Simulation summary

Crystal; Symmetry; System; Method; Result
Al3Pt2; P-3m1, #164; -; WC; mean atomic volume 16.2 Å³ per atom
Co2Ni2GeSi3; Pm; +3% biaxial strain in the (001) plane; DFT (PBE); "density of electronic states g(E) within roughly 0.2 eV on either side of the Fermi level 0.389 states/eV per atom; E_strained − E_unstrained 18.65 meV/atom; average in-plane stress (σxx + σyy)/2 (tensile > 0) 7.748 GPa"
PbCdSSe; R3m, #160; (0001) plane strained biaxially by -0.8%; DFT (PBE); mean atomic volume 25.0 Å³ per atom
ordered Sn0.5Ge0.25Si0.25; P3m1, #156; (0001) plane strained biaxially by +0.75%; DFT-LDA; minimum optical phonon frequency ω_min at the Γ point (imaginary modes negative) 45.53 cm⁻¹